Calculated properties

weberite-type TaLa$_{3}$O$_{7}$(001) (Cmcm), outermost layer La$_{2}$O$_{3}$, subsurface 2 O, from the bulk band edges; HSE06 hybrid DFT; electron affinity: -0.14 eV
Li4GeO4 (Cmcm), (221) surface, ending in half a plane of Li over Li, 2 O (out of LiO2), Li (out of LiO2), O, Li, GeO, half a plane of Li and GeO, from the bulk band edges; r2SCAN meta-GGA; electron affinity: -0.04 eV
CsSmMnSe3 (Cmcm), (021) surface, ending in half a plane of Sm over Se, from the bulk band edges; r2SCAN+rVV10 (remark: 4f levels left out); electron affinity: 2.08 eV
bixbyite In2O3 (Ia-3), (110) surface, ending in In over 3 O, from the bulk band edges; HSE06 hybrid DFT; electron affinity: 4.36 eV [measured: In2O3 (Ia-3): electron affinity 4.5 eV]
MgFe2O4 (Fd-3m), (110) surface, ending in half a plane of O over half a plane of Fe, half a plane of O and MgFeO2, from the bulk band edges; HSE06 hybrid DFT; electron affinity: 4.20 eV
CrAlLa$_{3}$S$_{7}$(100) (P2$_{1}$), outermost layer La, subsurface LaS$_{2}$, from the bulk band edges; HSE06 hybrid DFT; electron affinity: 1.75 eV
Ba2CaUO6 (P21/c), (001) surface, ending in O over 2 Ba, from the bulk band edges; HSE06 hybrid DFT; electron affinity: 0.78 eV
InAgSeS(11$\bar{1}$) (Cc), outermost layer Se, subsurface In, from the bulk band edges; HSE06 hybrid DFT; electron affinity: 4.85 eV
rhombohedral NaN$_{3}$(11$\bar{2}$0), outermost layer NaN$_{3}$, subsurface NaN$_{3}$, from the bulk band edges; r2SCAN meta-GGA; electron affinity: 1.03 eV
Sr2Ca2As2O (I4/mmm), (116) surface, ending in half a plane of Sr2O over As, from the bulk band edges; HSE06 hybrid DFT; electron affinity: 2.07 eV
Sc2W3O12 (Pbcn), (010) surface, ending in 4 O over W and 2 W, from the bulk band edges; r2SCAN meta-GGA; electron affinity: 5.50 eV
C-type Y$_{2}$O$_{3}$(201), outermost layer O, subsurface Y, YO$_{2}$, 2 O and O, from the bulk band edges; r2SCAN meta-GGA; electron affinity: 1.40 eV [measured: Y2O3 (Ia-3): electron affinity 1.84 eV]